Formula; System; Method; Remark; Result
180-degree domain wall lying in (010) in ferroelectric Pca21 ZrO2; with the tetragonal pattern kept and the polar layers in register; DFT (PBEsol); not checked against measurements; "σ_DW 297.8 mJ/m²; rigid-wall hopping barrier for one step, O staying in its cation tetrahedron 30.1 mJ/m²; polarisation change across the wall, with oxygen remaining in its cation tetrahedron 108.8 μC cm⁻²"
180-degree domain wall lying in (010) in ferroelectric Pca21 HfO2; with the tetragonal pattern reversed and the polar layers in register, which is locally Pbca, strained across the polar axis by 0% along a and -3% along b; r2SCAN+rVV10; not checked against measurements; "σ_DW -79.1 mJ/m²; collective domain-wall motion barrier (one step, O crossing the cation plane) 186.5 mJ/m²; field that removes the barrier for the whole wall to move at 0 K (with oxygen crossing the cation plane) 11 MV/cm; change in P across the wall, with O moving through the cation plane 133.0 μC cm⁻²; expansion across the domain wall -4 pm"
the 180° domain wall on (100) in polar orthorhombic (Pca21) Hf0.5Zr0.5O2; with the tetragonal pattern kept and the polar layers in register, cations ordered in planes that alternate along c, at -1% biaxial strain across the polar axis; r2SCAN meta-GGA; not checked against measurements; "σ_DW 248.6 mJ/m²; rigid-wall hopping barrier for one step, O staying in its cation tetrahedron 94.7 mJ/m²; polarisation change across the wall, with oxygen remaining in its cation tetrahedron 110.7 μC cm⁻²"